First-principles data

Crystal; Space group; Method; Remark; Result
Ti7Ga5 intermetallic; P-3m1; a learned potential, on a structure that the potential relaxed and DFT didn't; -; "mean atomic volume of the structure optimised with a machine-learned potential and not with DFT 15.97 Å^3/atom; formation energy from a machine-learning potential on its own relaxed structure without DFT relaxation -0.387 eV/atom; ΔE_MLIP vs. competing phases (MLIP-relaxed, not DFT-relaxed) 66 meV per atom"
copper cadmium oxide CuCd2O3; Immm; r2SCAN meta-GGA; -; magnetic moment per atom 0.00 μB per atom
Sn3Ge2O10; P21/c; r2SCAN meta-GGA; -; "signed distance to the hull of all other phases (positive above) 59 meV per atom; cohesive energy 4.85 eV/atom"
MgPt2Zn intermetallic; P4/mmm; r2SCAN meta-GGA; -; volume per atom 14.8 Å^3/atom
yttrium selenide fluoride (YSeF); Cmcm; r2SCANh; -; enthalpy of formation -3.26 eV/atom
cesium barium chloride CsBaCl3; Pm-3m; r2SCAN0; -; calculated energy band gap 7.07 eV
Ba9Sr40Zn26 intermetallic; P2/m; r2SCAN meta-GGA; the magnetic order is undecided; magnetic moment per atom 0.04 μB per atom
V2NH; I41/amd; r2SCAN meta-GGA; -; volume per atom 8.0 Å^3/atom
silver strontium tin selenide Ag2SrSnSe4; I222; HSE06 hybrid DFT; -; "calculated min. direct gap 1.26 eV; ρ 5.56 g/cm3; signed distance to the hull of all other phases (positive above) 10 meV per atom"
lanthanum manganese iron silicide LaMnFeSi2; I-4m2; r2SCAN meta-GGA; -; "ρ 5.74 g/cm3; signed distance to the hull of all other phases (positive above) 24 meV per atom; cohesive energy 4.78 eV/atom; total density of states (TDOS) at E_F 0.20 per eV per atom"
ScTi2CuB4; Pmm2; r2SCAN meta-GGA; -; "G 134 GPa; Young's modulus 322 GPa"
lithium manganese nitride LiMn2N3; P3112; r2SCAN meta-GGA; -; "ρ 5.30 g/cm3; cohesive energy 4.30 eV/atom; total density of states (TDOS) at E_F 0.024 per eV per atom"